Al2O3 on In0.5Ga0.5As(001) (As-term.), regular As-As bond with added F (charge -1; 0.2 Å into the In0.5Ga0.5As from the interface; nearest its centre are F at 2.2 Å, Ga at 3.1 Å and Al at 3.3 Å) in a stack by PBEsol on HSE06 geometries (remark: atoms' shifts narrowly missed their lab check; one small model of the interface; the alloy is an ordered stand-in; the passivant doesn't stay bonded at the defect) -> defect-induced initial-state Ga 2p CLS of a single atom at 3.1 Å from the centre of the defect -0.29 eV, defect-induced initial-state Al 2p CLS of a single atom at 3.3 Å from the centre of the defect -0.53 eV, defect-induced initial-state O 1s CLS of a single atom at 3.3 Å from the centre of the defect -0.60 eV, defect-induced initial-state As 3d CLS of a single atom at 3.7 Å from the centre of the defect -0.73 eV, defect-induced initial-state Al 2p CLS of a single atom at 3.7 Å from the centre of the defect -0.24 eV, defect-induced initial-state O 1s CLS of a single atom at 3.7 Å from the centre of the defect -0.55 eV
Al0.25Ga0.75N coherently grown on (0001)-oriented GaN, N vacancy (charge +3; 1.6 Å into the GaN from the interface at the Ga face (0001) of GaN; nearest its centre are Ga at 2.4 Å, Ga at 2.4 Å and Ga at 2.4 Å) in a stack by PBEsol on HSE06 geometries (remark: atoms' shifts narrowly missed their lab check; one small model of the interface; the alloy is an ordered stand-in) -> mean initial-state Ga 2p core-level shift (CLS) in binding energy due to the defect for 3 atoms at 2.4 Å from its centre 1.93 eV, defect-induced initial-state Ga 2p CLS of a single atom at 2.5 Å from the centre of the defect 1.72 eV, mean defect-induced initial-state ΔEB(N 1s) over 3 atoms 3.2 Å from the defect's centre (3rd highest of 3 groups there) 1.15 eV, ground-state (initial-state) N 1s binding-energy shift due to the defect, averaged over 6 atoms 3.2 Å from the defect's centre, 2nd highest in value of the 3 sorts at that distance 1.26 eV, initial-state N 1s binding-energy shift caused by the defect (mean over 3 atoms 3.2 Å from the defect's centre, the highest in value of 3 sorts there) 1.35 eV, defect-induced initial-state Ga 2p CLS of a single atom at 3.2 Å from the centre of the defect 1.16 eV